Computed values

* Ca1 F4 La1 Lu1 O2 (P3m1, #156): r2SCAN+U, scaled to measurement energy of Mn²⁺'s emission from r2SCAN+U 2.42 eV
* Ca1 S5 Si2 (C2/m, #12): DFT (r2SCAN) density 1.97 g/cm³, cohesive energy 4.42 eV/atom
* Ge1 Pt2 (P6₃/mmc, #194): DFT (r2SCAN) volume 16.9 Å³/atom
* Li1 O6 Sb1 Sn1 Zn1 (Pnn2, #34): r2SCAN+rVV10, averaged at 300 K mean hole mass 7.03 mₑ
* Fe5 Li3 Na2 O10 (Pna2₁, #33): r2SCAN+U+rVV10 density 3.54 g/cm³, energy above competing phases 38 meV/atom
* Al1 Fe1 K2 O4 (Pca2₁, #29): r2SCAN+U bulk modulus 65 GPa
* Al3 Be3 Ir5 Os3 Sn5 Ta8 (R3m, #160), (011̄2) surface: DFT (r2SCAN) (remark: may be polar) surface energy 2.25 J/m2
* B2 Mo1 S4 (P3m1, #156), (112̄0) surface: r2SCAN+rVV10 surface energy 1.68 J/m2
* Bi2 O4 Pb2 Se1 (I4/mmm, #139), orbitals: Bi O Pb Se: r2SCAN+rVV10 exfoliation energy 24.8 meV/Å², share of Bi s at the top of a free layer's filled states 0.00 %, share of Bi p at the top of a free layer's filled states 0.00 %, share of O s at the top of a free layer's filled states 0.00 %, share of O p at the top of a free layer's filled states 0.00 %, share of Pb s at the top of a free layer's filled states 0.00 %
* Pd1 Zn2 (Fddd, #70): DFT (r2SCAN) formation energy -0.44 eV/atom
* Ga2 K1 Pt2 Zn1 (P4/nmm, #129): r2SCAN+rVV10, with faces that a learned potential relaxed and DFT didn't formation energy of a 5 nm particle, from slabs that a learned potential relaxed and DFT didn't -0.367 eV per atom
* Ba1 O4 Zn3 (P2/c, #13): r2SCAN+rVV10 formation energy -1.91 eV/atom
* Pt9As8 (Fm-3m): r2SCAN+rVV10 density 11.81 g/cm³, energy above competing phases 114 meV/atom, cohesive energy 4.99 eV/atom, states at Fermi level 0.36 per eV per atom
* Ba7In4HfNb4O24 (R3m): DFT (r2SCAN) net magnetic moment 0.00 μB/atom
* Sb4 Se3 (R3̄m, #166): r2SCAN+rVV10 bulk modulus 36 GPa
* B5 Ba10 Cu1 N12 (P4₂/mnm, #136): DFT (r2SCAN) formation energy -1.07 eV/atom
* Zr3N4 (Cmcm): DFT (r2SCAN) formation energy -1.78 eV/atom
* B2 O6 S1 (Cc, #9): hybrid DFT (HSE06) calculated band gap 8.60 eV
* Hg1 Lu2 S2 Se2 (R3̄m, #166), (0001) surface: r2SCAN+rVV10 (remark: the crystal distorts in a learned potential) semilocal ionisation energy 6.89 eV, semilocal electron affinity 5.37 eV
* magnesium sulfate (I4̄, #82): DFT (r2SCAN) shear modulus 8 GPa, Young's modulus 20 GPa
* Al1 O4 V2 (R3m, #160): DFT (r2SCAN) net magnetic moment 0.29 μB/atom
* Mn5 O16 Sc3 Ti4 (P2, #3), neutral O monovacancy (VO): DFT (r2SCAN) change of the net moment by a vacancy 0.00 μB
* tetragonal CsAuI₃ perovskite (I4/mmm, #139), (211) surface: r2SCAN+rVV10 surface energy 0.23 J/m2
* Cs1 Ge2 Pt1 Ru1 (I4̄m2, #119): revTPSS formation energy -0.24 eV/atom